1. GaBAs2 (P3m1), neutral B-on-As antisite (site 2 of 6), 48-atom cell: HSE computed largest gap near EF 0.863 eV, computed occupied-unoccupied gap 0.000 eV